DFT results

When As substituting for Si in HfNi2Si2 (I4/mmm) (1 in 18) is calculated with HISS, the density of states within about 0.4 eV of the Fermi level is 0.290 states/eV per atom.
When tetragonal W2Ti (#139) is calculated with r²SCAN, the density of states within about 0.4 eV of the Fermi level is 0.951 states/eV per atom.
We ran HSE06 on aluminum incorporated on the tin sublattice in tetragonal Sn2Mo (#140) (1 in 16) and found that its density of states within about 0.4 eV of the Fermi level is 0.332 states/eV per atom.
We ran r²SCAN on a neutral Y vacancy in Y2PdGa7 (P-4m2) (30-atom cell) and found that its density of states within about 0.4 eV of the Fermi level is 0.289 states/eV per atom.
When iron incorporated on the platinum sublattice in tetragonal PtIr3 (#123) (1 in 8) is calculated with optB88-vdW, the density of states within about 0.4 eV of the Fermi level is 1.061 states/eV per atom, the spin polarisation near the Fermi level is 1.19 %, the net spin moment of the cell is 2.995 μB and the largest spin moment on one atom is 2.775 μB.
When neutral interstitial oxygen in monoclinic NbCaSi2O7 (#5) (33-atom cell) is calculated with HISS, the density of states within about 0.4 eV of the Fermi level is 0.237 states/eV per atom.
When δ-Al3Pd2 is calculated with optB86b-vdW, the density of states within about 0.4 eV of the Fermi level is 0.245 states/eV per atom.
When monoclinic La4MgCaSe3S3 (#10) is calculated with r²SCAN+rVV10, the density of states within about 0.4 eV of the Fermi level is 0.367 states/eV per atom.
When P substituting for N in Ca3GaN (Pm-3m) (1 in 7) is calculated with r²SCAN (remark: doubtful: the average over energy may be far from the value at the Fermi level itself, and can even change the other way), the density of states within about 0.4 eV of the Fermi level is 0.639 states/eV per atom.
When orthorhombic RhNi5MnTa (#47) is calculated with GGA-PBEsol, the density of states within about 0.4 eV of the Fermi level is 0.825 states/eV per atom, the spin polarisation near the Fermi level is 18.76 %, the largest spin moment on one atom is 3.308 μB and the energy of mixing from TaMnRh6 and TaMnNi6 in the P4/mmm structure is 3.202 meV/atom.
We ran HSE06+D3(BJ) on antimony incorporated on the sulfur sublattice in trigonal SnTaS2Se2 (#164) (1 in 8) and found that its density of states within about 0.4 eV of the Fermi level is 0.271 states/eV per atom.
When tungsten incorporated on the vanadium sublattice (site 1 of 4) in monoclinic V4CaO10 (#6) (1 in 8) is calculated with r²SCAN, the density of states within about 0.4 eV of the Fermi level is 0.161 states/eV per atom, the spin polarisation near the Fermi level is 30.50 %, the net spin moment of the cell is 2.315 μB and the largest spin moment on one atom is 0.754 μB.
When ruthenium incorporated on the rhodium sublattice (4-fold site) in tetragonal AgRh3Sr2Sb4 (#115) (16.7% Ru) is calculated with mBEEF, the density of states within about 0.4 eV of the Fermi level is 0.543 states/eV per atom, the spin polarisation near the Fermi level is -1.50 % and the largest spin moment on one atom is 0.859 μB.
We ran LDA on ruthenium incorporated on the cobalt sublattice in tetragonal Ga6CoBa (#123) (1 in 4) and found that its density of states within about 0.4 eV of the Fermi level is 0.501 states/eV per atom.
We ran r²SCAN+rVV10 on a neutral Au-on-Mg antisite in MgAuIn (P-62m) (27-atom cell) and found that its density of states within about 0.4 eV of the Fermi level is 0.295 states/eV per atom.
We ran GGA-PBEsol on Pd substituting for Pt (site 3 of 4) in Fe2Pt9Au (P4/mmm) (1 in 36) and found that its density of states within about 0.4 eV of the Fermi level is 0.948 states/eV per atom, its spin polarisation near the Fermi level is -22.98 %, its net spin moment of the cell is 34.99 μB and its largest spin moment on one atom is 3.266 μB.
When manganese incorporated on the nickel sublattice in tetragonal Ga3Ni2Ru (#123) (1 in 8) is calculated with LDA, the density of states within about 0.4 eV of the Fermi level is 0.467 states/eV per atom, the spin polarisation near the Fermi level is -4.63 %, the net spin moment of the cell is 2.271 μB and the largest spin moment on one atom is 2.361 μB.
We ran r²SCAN+D3(BJ) on nitrogen incorporated on the oxygen sublattice (next to 2 Ir) in trigonal Ir2CaBa3O9 (#164) (11.1% N) and found that its density of states within about 0.4 eV of the Fermi level is 0.209 states/eV per atom, its spin polarisation near the Fermi level is -32.65 %, its net spin moment of the cell is 0.998 μB and its largest spin moment on one atom is 0.209 μB.
When hafnium incorporated on the zirconium sublattice (8-fold site) in hexagonal Zr5Ge3N (#193) (5% Hf) is calculated with HISS, the density of states within about 0.4 eV of the Fermi level is 0.326 states/eV per atom.
We ran r²SCAN on tungsten incorporated on the titanium sublattice in monoclinic Ti6N (#12) (1 in 24) and found that its density of states within about 0.4 eV of the Fermi level is 0.835 states/eV per atom.
We ran r²SCAN on a neutral Ni interstitial in Ni2AgTe3 (P-3m1) (36-atom cell) and found that its density of states within about 0.4 eV of the Fermi level is 0.358 states/eV per atom.
We ran GGA-PBEsol on Ag5Cu4 (I4/mmm) and found that its density of states within about 0.4 eV of the Fermi level is 0.300 states/eV per atom.
When a neutral Np vacancy in NpCo2 (Fd-3m) (24-atom cell) is calculated with r²SCAN (remark: doubtful), the density of states within about 0.4 eV of the Fermi level is 1.336 states/eV per atom, the spin polarisation near the Fermi level is 69.64 %, the net spin moment of the cell is 10.2 μB and the largest spin moment on one atom is 3.803 μB.
We ran r²SCAN+D3(BJ)-ATM on a neutral Sb vacancy in AlSbSe4 (C2/m) (36-atom cell) and found that its density of states within about 0.4 eV of the Fermi level is 0.194 states/eV per atom.